DFT results

Rh3PtGa2 (P2/m); OFR2; density of states within about 0.4 eV of the Fermi level 0.707 states/eV per atom
monoclinic HfNb5C4 (#12), (100) face, slab thickness = 6.6 Å; SevenNet-0 (machine-learned potential); surface energy 2.0 J/m2
Co2FeAl (Fm-3m), Ti substituting for Co, 1 in 16; MACE-MPA-0 (machine-learned potential); substitution energy 0.8 eV
monoclinic ordered W0.75Mo0.25S1.75Se0.25 (#6), Br substituting for S (site 6 of 7), on 1 of 28 sublattice sites; PET-OMat-S (machine-learned potential) (remark: doubtful: it includes the strain energy of another functional's geometry); substitution energy 1.3 eV
cubic Rb2CdNiF6 (#225); mBJ (remark: not the ground state); calculated band gap 5.8 eV
orthorhombic NpSi (#63), (001) face, slab thickness = 13.6 Å; r²SCAN; work function 4.1 eV
monoclinic NaTaBr6 (#12), isolated sheet, 1 monolayer; HSE06+BSE; binding energy of the lowest direct exciton 2.459 eV; energy of the lowest bright exciton 1.625 eV
monoclinic In2GaP2Sb (#8), (010) face, slab thickness = 8.4 Å; HSE06; mean distance to the nearest neighbour 2.467 Å; distance between the film's outermost nuclei 7.280 Å; shortest distance between two atoms 2.322 Å
tetragonal Zn2In3 (#127); vdW-DF3-opt2 (remark: doubtful: it includes the strain energy of another functional's geometry); formation energy 0.1 eV/atom
CaRuZn (C2/m), Zr substituting for Ca, 1 in 12; r2SCAN+SOC; density of states within about 0.4 eV of the Fermi level 0.628 states/eV per atom
Ti5WMn4 (P4/mmm), (110) surface, 6.3 Å film; PBEsol; density of states within about 0.2 eV of the Fermi level 1.265 states/eV per atom; spin polarisation near the Fermi level -25.31 %; largest spin moment on one atom 2.043 μB
Yb9Si13Ge2 (Cm), middle pair; PBEsol; interaction energy of the pair (negative for attraction) -0.020 eV
tetragonal HfTiCoIn (#99), (110) face, slab thickness = 6.3 Å; PBEsol; density of states within about 0.2 eV of the Fermi level 0.831 states/eV per atom; largest spin moment on one atom 0.000 μB
orthorhombic Ag3CuIn (#62), (100) face, slab thickness = 13.9 Å; HSE12; calculated band gap 0.0 eV
orthorhombic PtGeS (#29), (100) face, slab thickness = 11.7 Å; HSE06; calculated band gap 0.4 eV
Hf6TiC7 (R-3m), neutral H interstitial, 42-atom cell, from the pure elements; r²SCAN; formation energy 0.5 eV
zincblende GaN (#216), Zr substituting for Ga, on 1 of 16 sublattice sites; PBEsol (remark: doubtful); substitution energy 0.0 eV
orthorhombic CaLaCuSSe2 (#63), neutral La vacancy defect, 36 atoms per supercell, pure elements as reference; PBEsol; formation energy 7.1 eV
UIrAl (P-62m), (10-10) surface, 17.7 Å film; r²SCAN; calculated band gap 0.0 eV
hexagonal Mg3ZnAl3Ge2 (#189), (10-10) face, slab thickness = 11.7 Å; r²SCAN; calculated band gap 0.0 eV
cubic TiFeIrGa (#216), Pt substituting for Ir, on 1 of 8 sublattice sites; LDA (remark: doubtful); net spin moment of the cell 0.367 μB; largest spin moment on one atom 0.088 μB
tetragonal Y4Ru3In (#123); r²SCAN; density of states within about 0.4 eV of the Fermi level 0.525 states/eV per atom
trigonal Mg6Pt2Ag (#164); HSE06; calculated band gap 0.0 eV
rhombohedral PtSe (#166); r2SCAN+D3(BJ); lattice constant a 3.739 Å; lattice constant c 19.42 Å; density 11.61 g/cm³; mean distance to the nearest neighbour 2.437 Å; mean distance from Se to its 3 nearest neighbours 2.437 Å
monoclinic TaW4N5 (#8), Sb substituting for W (site 1 of 2), on 1 of 12 sublattice sites; PBEsol; density of states within about 0.4 eV of the Fermi level 0.270 states/eV per atom
VPt8, film, in (110) orientation,, thickness ≈ 12 Å, Ni substituted for the outermost Pt; PBEsol+DMFT; largest lasting moment of a d shell in the paramagnet 0.358 μB; largest instantaneous moment of a d shell 1.894 μB; mass enhancement of the quasiparticles 1.694
Cs2AgF4 (I4/mmm), (100) surface, 11.1 Å film; r²SCAN; density of states within about 0.2 eV of the Fermi level 0.400 states/eV per atom
tetragonal FeNi6Ag (#123), Al substituting for Fe, on 1 of 4 sublattice sites; optPBE-vdW; density of states within about 0.4 eV of the Fermi level 1.072 states/eV per atom; spin polarisation near the Fermi level -46.18 %; net spin moment of the cell 19.71 μB; largest spin moment on one atom 2.709 μB
tetragonal PdAuIn2 (#123), Mn substituting for Pd, on 1 of 8 sublattice sites; HSE06; density of states within about 0.4 eV of the Fermi level 0.247 states/eV per atom; spin polarisation near the Fermi level -7.66 %; net spin moment of the cell 3.844 μB; largest spin moment on one atom 4.354 μB
MgBi2F12 (P-1), sheet, 1 layer; HSE06+D3; mean distance to the nearest neighbour 1.975 Å; height between the outermost atoms 7.617 Å; lattice constant a 5.143 Å; lattice constant b 5.477 Å
hexagonal YNi2Ga (#194), neutral C in an interstitial position, 32 atoms per supercell, pure elements as reference; HSE06 (remark: doubtful: it includes the strain energy of another functional's geometry); formation energy 1.2 eV
AgCu3Al2 (P3m1); optPBE-vdW; density of states within about 0.2 eV of the Fermi level 0.298 states/eV per atom